We ran r²SCAN+rVV10 on the ligand transfer F* + CCl4 → Cl* + CFCl3, which hands Cl to a top Al atom (originally bonded to 2 O and 2 F) on fluorinated α-Al2O3(0001) with 10.2×10¹⁴ F/cm² (1.37 nm^2 surface supercell) (remark: the starting site has a lower form) and found that its bond distance of the new Cl–Al bond in the final state is 2.06 Å.

We ran rev-vdW-DF2 on the band of the scissor of CH2 bonded to two C (mixed with the bend of CH bonded to two C and Ru; 2 modes per cell) at the reacting site after the step Ru(chd)(CO)3 → Ru(chd)(CO)2* + CO (chd = 1,3-cyclohexadiene) on low-cristobalite SiO2(101) (single-silanol coverage: 4.9 nm⁻²) (supercell cross-section 1.6 nm²) (remark: not checked against measurements; the product may have lower forms) and found that its absolute IR intensity A per cell (E-field perpendicular to the surface) is 0.2 km/mol.

When an O atom (bonded to 2 Ga and 1 Zn; 3.69 Å from the defect) at an O vacancy (charge +2; the missing O was bonded to 2 Ga and 1 Zn; nearest metals Zn at 1.5 Å, Ga at 2.1 Å, Ga at 2.9 Å, Zn at 3.1 Å and Ga at 3.3 Å) in Ga-Zn-O in the amorphous phase (Ga:Zn at. ratio 1:1) is calculated with LAK on r²SCAN geometries (remark: such values missed their lab check; a learned potential made the glass; includes a lasting rearrangement of the glass), the C_Q (e²qQ/h) of ¹⁷O is 4.75 MHz.

When gaseous Co(CO)2(NO)(NMe3) (name: dicarbonyl(nitrosyl)(trimethylamine)cobalt) is calculated with binary-encounter-Bethe (BEB) theory on G0W0 levels//ωB97X-D3(BJ) (remark: not checked against measurements; spin-contaminated), the peak electron-impact total ionization cross section (TICS) is 24.8 Å² and the peak position of the electron-impact ionization cross section is 90 eV.

When adsorbed W(CH3)6 on tetragonal WSi2(112) (Si termination, 4.8 I/nm² preadsorbed) (cell cross-section 1.24 nm^2) is calculated with optB88-vdW//rev-vdW-DF2 (remark: the same calculation in rev-vdW-DF2 missed its lab check on clean surfaces), the ΔE_ads (negative for stable adsorption) is -0.52 eV and the shift in adsorption energy vs. the clean surface (positive if weaker) is 0.21 eV.

We ran r²SCAN on interstitial C near the interface between nitrided SiO2 and the polar faces of 4H-SiC (0.6 Å into the amorphous SiO2 from interface 2, the C face, (000-1), of 4H-SiC against nitrided SiO2, bonded to 1 C + 1 O at charge +2, bonded to 1 C + 1 O + 1 Si at charge -2) (remark: one site in one model; includes a wider rearrangement of the stack; the defect moves or rebonds away from this site; the same calculation in HSE06 missed its lab check) and found that its Hubbard U of the defect level, U_eff, with q = 0 as the middle charge state is 2.71 eV and its Hubbard U of the defect level, U_eff, with q = -1 as the middle charge state is 0.96 eV.

We ran RPBE + harmonic transition-state theory on rescaled r²SCAN geometries and vibrations on migration of the phosphorus interstitial in Al3 Nb1 (I4/mmm) (in the (001) plane, along the fastest direction, PH3 and H2 at 1 bar each, hypothetical dilute solid solution with no compound phases) (remark: not checked against measurements) and found that its log₁₀[Φ/(atoms m⁻¹ s⁻¹)] at 100 °C is -38.4, its log₁₀[Φ/(atoms m⁻¹ s⁻¹)] at 400 °C is -11.0 and its log₁₀[Φ/(atoms m⁻¹ s⁻¹)] at 800 °C is 1.9.

We ran detailed balance with unit sticking on r²SCAN+rVV10//rev-vdW-DF2 on Al(N(CH3)2)2(Me-amd) adsorbed on Al/Co-terminated CoAl(110) (Me-amd: N,N'-dimethylacetamidinate) (remark: the same calculation in rev-vdW-DF2 missed its lab check on binding energies; the slab's lower magnetic state isn't used) and found that its log10 k_des(300 °C) in s⁻¹ is 0.9.

When the dissociation of adsorbed CH3CH2I into CH2CH2I* and H* on Ru(0001) bearing 1.3 hexafluoroacetylacetonate per nm² (1.59 nm² cell, hfac: hexafluoroacetylacetonate) is calculated with r²SCAN+rVV10//rev-vdW-DF2 (remark: the same calculation in rev-vdW-DF2 missed its lab check on clean surfaces' barriers; any barrier to entering the layer is left out; a reactant or product has no intact minimum; further bonds break past the saddle), the transition-state level on the energy profile, with the gas-phase reactant as zero is -1.62 eV.

When As on O's site in bixbyite In2O3 (Ia-3) (net spin 0 μB at charge +3 and 1 μB at charge +2, in a metastable form at charge +3) is calculated with HISS + one-dimensional multiphonon theory with HSE06 coupling (remark: it has rearranged away from the named sites; a lower electronic state was found; one charge is never the lowest (negative U); one vibration describes it poorly; from an extrapolated curve; other routes probably dominate; such values missed their lab check badly, and real capture can be far faster), the direct multiphonon electron capture cross-section at 300 K, charge state +3 is 3.4e-20 cm².

When the band of the rock of CH3 bonded to C (mixed with the twist of CH2 bonded to C and S; the higher in wavenumber of 2 such; one mode per cell) at the reacting site after the step EtSH → SEt* + H* (EtSH dissociates at a bond to H) on bare W(110) (1.1 nm² cell) is calculated with r²SCAN+rVV10 (remark: such values missed their lab check in r2SCAN+rVV10; the product may have lower forms), the harm. freq. is 1247 1/cm and the harmonic wavenumber after deuteration (H → D) is 975 1/cm.

When the point defect Fe(Al) in Al7 B1 N8 (Cm) (chemically ordered alloy, 4b site, 4 N neighbors, mean bond length 1.90 Å) is calculated with r²SCAN with HSE06 band edges (remark: a further charge may be stable; this method missed its lab check), the highest stable charge state is 3 e.

We ran ωB97X-D3(BJ) on the ReF6 + AlH(CH3)2 → ReHF5 + Al(CH3)2F ligand-exchange transition state in the gas phase (doublet spin state, step 1 of the 2-step pathway) and found that its separation of the aluminum and fluorine atoms between which the reaction forms a bond is 2.04 Å and its Mayer bond index of the Al-F bond that the reaction creates is 0.27.

When Ni(dmap)2 adsorbed on Ni/Si-terminated NiSi(111) precovered with 7.8 Ni per nm² (1.54 nm² cell, dmap: 1-dimethylamino-2-propoxide) is calculated with r²SCAN+rVV10//rev-vdW-DF2 (remark: the same calculation in rev-vdW-DF2 missed its lab check on clean surfaces; an adsorbed state may be short-lived; the clean surface was searched harder than the layer; it binds differently on the clean surface), the shift in adsorption energy vs. the clean surface (positive if weaker) is 1.44 eV.

We ran rev-vdW-DF2 on r²SCAN+rVV10 geometries on the reaction Ge-O + CH3OH → Ge-OCH3 + H-O of one molecule with one Ge-O bond in a-GeO2 (arithmetic mean across 3 typical bonds) (remark: the same calculation in r2SCAN+rVV10 missed its lab check on reaction energies; a learned potential made the glass; at some sites the attacked bond doesn't fully break) and found that its net reaction energy E_rxn (reference: molecule in vacuum and empty glass matrix, negative values favorable) is 0.45 eV.

When hafnium interstitial at the 90° Shockley partial in Si (Fd-3m) (Burgers vector 1/6⟨112⟩, line along ⟨110⟩, glide plane (111), core structure: glide set, with the double-period reconstruction, one defect per 15.4 Å of line) is calculated with dielectric-dependent r²SCAN hybrid on r²SCAN geometries (remark: the same calculation in r2SCAN missed its lab check), the dislocation binding energy of the defect with charge +1, positive if attractive is 0.93 eV.

We ran r²SCAN+rVV10 with HSE06 band edges on substitutional vanadium on the antimony site in stibnite Sb2S3 (Wyckoff 4c, CN = 5 (S), d_avg = 2.70 Å) (remark: such peaks were too low in GaN; this method missed its lab check on levels) and found that its PL peak position for radiative electron capture by the +1 charge state is 0.54 eV.

We ran DD-PBE0 on HSE06 geometries on the (Vac(O)–Y(Hf)) defect complex in Hf1 O2 (Pca21) (charge +2, spin 1/2, on the O site with 3 Hf at a mean 2.10 Å, about C1 symmetry, nucleus: Hf with 7 O at 2.05 to 2.21 Å, 2.13 Å from the atom with the most spin) (remark: the electron may be partly the host's own; the isotropic part lacks core polarization) and found that its isotropic hyperfine coupling constant of ¹⁷⁷Hf is -21.7 MHz and its dipolar ¹⁷⁷Hf hyperfine coupling constant T (A∥ = a_iso + 2T) is 0.69 MHz.

We ran PBEsol on r²SCAN+rVV10 geometries on a free-standing (101) film of 8 cation layers cut from polar orthorhombic (Pca21) Hf0.5Zr0.5O2 (polar axis c, Hf and Zr in alternate planes, with 1 × (O replaced by N on the positive face and O replaced by F on the negative face) per 37 Å² cell) (remark: not checked against measurements; the bare film is only metastable) and found that its energy change from the bare film (per pair of charges put on the faces, taking up HF and NH3 and giving off H2O, negative if favorable) is -0.309 eV.

We ran r²SCAN on an O atom (bonded to 2 In and 1 Ga; to 3 In and 1 Ga without the defect; 2.73 Å from the defect) at an O vacancy (charge 0; the missing O was bonded to 1 In and 2 Ga; nearest metals In at 1.3 Å, Ga at 1.8 Å, Ga at 2.4 Å, In at 3.3 Å and Zn at 3.5 Å) in a-InGaZnO (In:Ga:Zn = 2:3:1) (remark: such values missed their lab check; a learned potential made the glass) and found that its C_Q (e²qQ/h) of ¹⁷O is 4.60 MHz and its η_Q is 0.55.

We ran HSE on Pt on Ga's site in zinc-blende GaAs (F-43m) (charge +1, spin 1, about Cs symmetry, nucleus: As with 1 Pt at 2.44 Å and 3 Ga at 2.47 to 2.48 Å, 2.44 Å from the atom with the most spin) (remark: the ground state is unsure; sensitive to the k-mesh) and found that its ⁷⁵As nuclear quadrupole coupling constant is 33.5 MHz, its quadrupolar asymmetry parameter η_Q is 0.38, its N↑ − N↓ in the atom's Voronoi cell is 0.255 electrons, its s-orbital spin population in the atom's PAW sphere is 0.011 electrons, its N_p↑ − N_p↓ in the atom's PAW sphere is 0.122 electrons and its d-orbital spin population in the atom's PAW sphere is 0.002 electrons.

We ran r²SCAN on HSE06 geometries on the (Vac(In)–P(In)) defect complex in In1 P1 (charge 0, spin 1/2, about Cs symmetry, nucleus: P with 4 In at 2.56 to 2.57 Å, 4.06 Å from the atom with the most spin) (remark: a lower, rearranged state exists) and found that its N↑ − N↓ in the atom's Voronoi cell is 0.041 electrons.

We ran rev-vdW-DF2 on adsorbed Al(CH3)2Cl on Rh(100) (remark: some starts fell apart, so it may be short-lived) and found that its ΔZPVE on adsorption is 0 eV, its sum of net atomic Bader charges over the adsorbate is 0.61 e, its ΔΦ (after minus before adsorption) at one adsorbate per 1.16 nm² is -0.50 eV and its highest harmonic vibrational frequency of the adsorbate is 3022 1/cm.

When migration of the chlorine interstitial in B2 Zr1 (P6/mmm) (∥ [001] (fastest axis), P_Cl2 = 1 bar, hypothetical dilute solid solution with no compound formed) is calculated with r²SCAN+rVV10 + harmonic transition-state theory on rescaled r²SCAN geometries and vibrations (remark: not checked against measurements), the log₁₀[Φ/(atoms m⁻¹ s⁻¹)] at 100 °C is -145.3, the log₁₀[Φ/(atoms m⁻¹ s⁻¹)] at 400 °C is -72.7 and the log₁₀[Φ/(atoms m⁻¹ s⁻¹)] at 800 °C is -39.0.